According to r2SCAN meta-GGA, an In atom (bonded to 4 O; to 5 O without the defect; 3.63 Å from the defect) at interstitial H (charge +1; as a hydroxyl; nearest metals Ga at 2.4 Å, In at 2.7 Å, Ga at 3.0 Å, Ga at 3.0 Å and In at 3.1 Å) in a-InGaO (In:Ga = 1:1) (remark: not checked against measurements; a learned potential made the glass; without the cell's charged background, about 0.2 eV higher per unit of positive charge; with the core hole its sign may differ) has an initial-state In 1s binding-energy shift (relative to its element's mean in the defect-free film) of 0.45 eV and an initial-state In 1s binding-energy shift (relative to the same atom without the defect) of 0.11 eV.
At the HSE06 on r²SCAN+rVV10 geometries level, wurtzite GaN with Y on 25% of the cation sites (stress-free, one quasi-random Ga36Y12N48 cell, uniform polarization reversal through the layered hexagonal structure) shows a calculated band gap (at the transition state) of 2.24 eV.
At the r2SCAN meta-GGA level, interstitial C in α-Al2O3 (R-3c) (net spin 1 μB at charge +1 and 0 μB at charge 0, in a metastable form at charge 0) (remark: one charge is never the lowest (negative U); such values missed their lab check) shows a relaxation energy (charge +1, from the geometry of charge 0) of 1.98 eV and a relaxation energy (charge 0, from the geometry of charge +1) of 3.02 eV.
According to r²SCAN+rVV10, the band of the Si-O stretch of OH bonded to Si (mixed with the bend of OH bonded to Si; the higher in wavenumber of 2 such; one mode per cell) at the reacting site before the step O-H* + O-SiH3* → (O)2SiH2* + H2 (earlier: SiH3(NiPr2) binds at O-H and loses NiPr2 as HNiPr2) on SiO2 (amorphous, surface OH: 4.1 nm⁻²) (1.5 nm² per periodic cell) (remark: such values missed their lab check in r2SCAN+rVV10; one small patch, and a learned potential made the glass) has a harmonic wavenumber of 987 cm-1.
At the r²SCAN with semicore states level, an In atom (bonded to 6 O at 2.12 to 2.33 Å) in a-In–Ga–Zn–O with cation ratio In:Ga:Zn = 2:2:1 (quenched structure 8, no defects) (remark: such values missed their lab check, which had only other elements; a learned potential made the glass; the sign means little, as η is near 1) shows a quadrupole coupling C_Q of ¹¹⁵In of 175 MHz.
According to r2SCAN meta-GGA, CsCl-type LuCd (Pm-3m) (r2SCAN structure) has a ballistic conductance per area (across the (001) plane) of 0.553 ×10¹⁵ S/m², a ballistic conductance per area (across the (110) plane) of 0.637 ×10¹⁵ S/m² and a ballistic conductance per area (across the (111) plane) of 0.663 ×10¹⁵ S/m².
At the DD-PBE0 on HSE06 geometries level, the H–Fe complex (H(i)–Fe(Ga)) in GaN (charge 0, spin 2, about Cs symmetry, nucleus: Ga with 4 N at 1.93 to 1.95 Å, 3.24 Å from the atom with the most spin, mean of 2 alike) (remark: the isotropic part lacks core polarization) shows an isotropic ⁶⁹Ga hyperfine coupling a of 14.4 MHz and an axial ⁶⁹Ga hyperfine coupling b (A∥ = a + 2b) of 1.28 MHz.
At the dielectric-dependent r²SCAN hybrid on r²SCAN geometries level, the perfect dislocation of 60° character in Ge (#227) (Burgers vector 1/2⟨110⟩, line along ⟨110⟩, glide plane (111), core structure: glide set, with a 5/7 ring and a single period, dipole array with cores 20 Å apart) (remark: the same calculation in r2SCAN missed its lab check; the cell has little or no gap, so it may not be converged; depends a little on where the elastic correction puts the line; the structures' cores lie at unlike spacings) shows a core energy above that of the lowest structure in r2SCAN of 0.093 eV/Å.
At the r²SCAN+rVV10 level, a C atom (in C8H13Pt; bonded to 3 H and Pt, and to W of the surface) of reacted Pt(MeCp)Me3 (split into C8H13Pt (on W) and CH3 (on W)) on bare W(110) slab (0.88 nm⁻² coverage) (remark: other products may be lower) shows a shortest bond length C-H of 1.09 Å, a longest bond length C-H of 1.17 Å, a bond length C-Pt of 2.12 Å, a bond length C-W (to the surface) of 2.51 Å and a height above the adsorbate-free surface's top heavy atom of 2.4 Å.
According to PBE0-D3(BJ) on r²SCAN+rVV10 geometries, the reaction Si-N + NH3 → Si-NH2 + H-N of one molecule with one Si-N bond in Hf2Si2O5N2 (amorphous) (minimum from a search over such bonds) (remark: the same calculation in r2SCAN+rVV10 missed its lab check on reaction energies; a learned potential made the glass; the search is unsure in glasses with a metal) has a reaction energy (from the free gas and the empty glass, negative if favourable) of -1.54 eV.
At the transition-state theory on optB88-vdW//r²SCAN+rVV10 level, the reaction Si(nBu)(OH)3 → Si(nBu)(OH)2* + OH* (Si(nBu)(OH)3 = butyltrihydroxysilane) on bare (100) face of TiN (1.16 nm² surface unit cell, gas-phase pressure of 10 Pa) (remark: r2SCAN+rVV10 missed its lab check on sticking probabilities; with estimated vibrations) shows a log10 of the rate constant of the reaction from the adsorbed state in s⁻¹ (250 °C) of 7.0.
According to ωB97M-V//r²SCAN+rVV10, HBr adsorbed on a bare GaAs(110) slab (molecular adsorption, coverage 0.74 nm⁻²) (remark: the same calculation in r2SCAN+rVV10 missed its lab check; at best metastable, as a reacted form is lower in r2SCAN+rVV10) has an adsorption energy (negative if bound) of -0.41 eV.
According to r²SCAN+rVV10, a lone Au adatom at a square-microfaceted A step on Co(0001) has an energy at the step's foot relative to the terrace of -0.574 eV.
According to HSE06-D3(BJ)//r²SCAN+rVV10, the reaction Co* + CO(g) → Co(CO)* at a top Co atom (originally bonded to 5 Cl) on (10-14) CoCl2 (1.49 nm² slab cell) (remark: not checked against measurements; another spin state is close in energy) has a reaction energy of the ligand's uptake of -0.41 eV.
According to ωB97M-V//ωB97X-D3(BJ), the gas-phase dissociation tmeda⁺ → (CH3)2NCH2CH2 + NMe2⁺ (parent molecule: tetramethylethylenediamine) (remark: not checked against measurements; a ground state's spin is unsure; the ion is taken intact, though it has a lower isomer) has a dissociation energy at 0 K of 4.90 eV.
At the HSE06-D3(BJ)//r²SCAN+rVV10 level, the reaction O-H* + MoO2Br2 → O-MoO2Br* + HBr on amorphous TiO2 with 4.1 OH per 100 Å² of surface (in-plane cell area 1.46 nm²) (remark: not checked against measurements; one patch of a glass that a learned potential made) shows a reaction energy (from the separated reactants to the adsorbed products) of -1.26 eV, a reaction energy (from the separated reactants to the separated products) of -0.76 eV and a desorption energy of the gaseous product of 0.51 eV.
At the r²SCAN+rVV10//rev-vdW-DF2 level, Ti(CH3C(CH2)CH3)I3* → TiI3* + CH3C(CH2)CH3* on the Al-terminated Al3Ti(110) surface (remark: this method puts whole depositions too far uphill; may include the slab's own magnetism) shows a reaction energy (each species adsorbed separately) of -0.17 eV.
According to HSE06+rVV10 on r²SCAN+rVV10 geometries, one Mn atom on a free-standing 1H-MoSe2 sheet missing one complete MoSe_6 trigonal prism (remark: not checked against measurements; the empty opening is metastable; leaving the opening costs more; a lower state that displaces an atom of the sheet isn't counted) has a barrier to pass through the sheet from its deepest site of 0.59 eV.
According to r²SCAN-D4//ωB97X-D3(BJ), the gas-phase ion-pair formation e⁻ + MoOF2 → MoOF⁺ + F⁻ + e⁻ (remark: not checked against measurements) has a thermochemical threshold energy at 0 K of 10.94 eV.
According to r²SCAN+rVV10, wz-AlN:Ca,Ti with 16.7% Ca and 16.7% Ti as percentages of all cation sites (film orientation (0001), 0% biaxial strain, Al32Ca8Ti8N48 simulation cell, one quasi-random structure) has an effective coordination number of Al of 3.9, a mean bond length of Al of 1.903 Å, an effective coordination number of Ca of 4.0, a mean bond length of Ca of 2.273 Å, an effective coordination number of Ti of 3.8 and a mean bond length of Ti of 1.924 Å.
According to HSE06+D3(BJ)//r²SCAN+rVV10, a 2-atom W cluster on β-Si3N4(0001) with 6.0 Si-H and 6.0 NH per nm² (lowest-energy isomer located, incl. any surface reaction) (remark: the same calculation in r2SCAN+rVV10 missed its lab check; it reacts with the surface, and a lower structure may well be missing) has a binding energy per atom against isolated adatoms (positive if bound) of 2.11 eV and a binding energy per atom against free atoms (positive if bound) of 4.13 eV.
At the r²SCAN+rVV10//rev-vdW-DF2 level, the reaction NH2NH* → NHNH* + H* on Ir(211) (remark: not checked against measurements) shows a reaction energy (each species adsorbed separately) of -0.63 eV.
According to r²SCAN+rVV10, the reaction GeH4(g) → GeH3* + H* (dissociative adsorption; GeH3 goes to the Ge atom and H to the Si atom) at the two atoms of one dimer (bare Si and bare Ge) on clean Si0.75Ge0.25(001)-(2×1) surface, pseudomorphically strained to Si (−1.0% strain) (in-plane supercell area 2.36 nm²) (remark: one random arrangement of the alloy; other bonds change too) has a zero-point correction to the activation barrier (from the adsorbed state) of -0.03 eV and a zero-point correction to the transition-state energy (relative to the separated reactants) of 0.00 eV.
At the harmonic transition-state theory on r²SCAN+rVV10//rev-vdW-DF2 level, the dissociation step *CH3C(O)2CHC(CH3)O → *CH3C(CH)O + *CH3C(O)O on the (111) facet of Cu (remark: the same calculation in rev-vdW-DF2 missed its lab check on barriers) shows a log10 of the forward rate constant in s⁻¹ (200 °C) of 9.2, a log10 of the forward rate constant in s⁻¹ (300 °C) of 10.0, a log10 of the forward rate constant in s⁻¹ (400 °C) of 10.5 and a log10 of the backward rate constant in s⁻¹ (300 °C, per site at unit coverages) of 0.7.
According to HISS, a Co interstitial defect in zinc-blende Si0.5Ge0.5 (ordered-alloy cell, N↑ − N↓ equivalent to 2 μB with defect charge +1 and 3 μB with defect charge 0) (remark: such barriers missed their lab check, and real ones can be far lower) has a classical capture barrier from the configuration-coordinate curves (electron capture at charge +1) of 0.11 eV and a Marcus capture barrier (electron capture at charge +1) of 0.09 eV.
At the r2SCAN meta-GGA level, Ti on Cu's site in CuAl2 (I4/mcm) (remark: not checked against measurements) shows a formation energy relative to that of Ti's most stable site (extreme Cu-rich limit, where a native defect costs no energy) of 2.15 eV, a formation energy relative to that of Ti's most stable site (extreme Al-rich limit, where a native defect costs no energy) of 0.81 eV and a formation energy relative to that of Ti's most stable site (chemical potentials midway between their two extremes) of 1.48 eV.
According to r2SCAN meta-GGA, As_O at the (10-10) IDB* inversion domain boundary in ZnO (#186) (charge state -1) has a Bader charge of As (on the site nearest the fault plane) of -0.96 e, a distance from As to its nearest atom (on the site nearest the fault plane) of 2.277 Å, a Bader charge of As (far from the fault) of -0.92 e and a distance from As to its nearest atom (far from the fault) of 2.279 Å.
According to PBEsol on HSE06 geometries, a Si dangling bond (backed by three O) (charge +1; 4.3 Å into the amorphous SiO2 from the interface at the Si face (0001) of 4H-SiC; nearest its centre are Si at 0.0 Å, O at 1.6 Å and O at 1.6 Å) in a stack of SiO2 on 4H-SiC(0001) and (000-1) (remark: atoms' shifts narrowly missed their lab check; one small model of the interface) has an initial-state O 1s binding-energy shift caused by the defect (one atom 3.6 Å from the defect's centre, the higher in value of 2 sorts there) of 1.14 eV, an initial-state O 1s binding-energy shift caused by the defect (one atom 3.7 Å from the defect's centre, the lower in value of 2 sorts there) of 0.52 eV and an initial-state O 1s binding-energy shift caused by the defect (one atom 3.7 Å from the defect's centre, the higher in value of 2 sorts there) of 0.81 eV.
At the HSE06 on r²SCAN geometries level, a Zn atom (neighbours O at 1.95, 1.97 and 2.00 Å; H at 1.63 Å; nearest metal Ga at 2.83 Å; 1.63 Å from the defect) at an O vacancy holding two H (charge 0; as two H on metals; the missing O was bonded to 1 In, 1 Ga and 1 Zn; nearest metals Ga at 1.8 Å, Zn at 2.2 Å, In at 2.3 Å, Zn at 2.8 Å and Ga at 3.6 Å) in amorphous InGaZnO4 (remark: such values missed their lab check; a learned potential made the glass; includes a lasting rearrangement of the glass) shows a quadrupole coupling C_Q of ⁶⁷Zn of 17.8 MHz and a field-gradient asymmetry η of 0.47.
According to LAK, C substituting for O in a TaN(001)/monoclinic HfO2(001)/TaN(001) stack (2.2 Å from the outermost electrode layer at interface 1, site with 2 Hf + 1 Ta nearest neighbours, areal density 7.5×10¹³ cm⁻²) (remark: one site in one model; unstable Bader basins) has a number of Bader electrons that the electrode gains from the defect of -0.66 and a Bader charge of the C atom of -1.98 e.
According to DFT (PBEsol), Hf0.5Zr0.5O2 (polar orthorhombic Pca2₁) doped with Ga on 6.25% of the cation sublattice and charge-balanced by vacancies on 1.56% of O sites ((001)-oriented film at -3% epitaxial strain, biaxial, one Hf15Zr15Ga2O63 special quasirandom structure, uniform switching through the Pbcm phase, oxygen ions passing through the cation planes) (remark: not checked against measurements) has a switching barrier of 100.7 meV per formula unit, an energy of the reversed state relative to the start, with the dopants left in place of 8.9 meV per formula unit and a spontaneous polarization (half the charge switched along c) of 68.9 μC/cm².
At the r²SCAN on r²SCAN+rVV10 geometries level, a surface Ru atom (bonded to 9 Ru, and to C and O of the adsorbate; 0.1 Å above the adsorbate-free surface's top heavy atom) beside intact adsorbed MeCHO on bare Ru(0001) slab (0.99 nm⁻² coverage) (remark: at best metastable, as a reacted form is lower) shows a Bader charge of Ru (ground state) of 0.14 e and a Bader charge of Ru (with the core hole, counting its charge) of -0.15 e.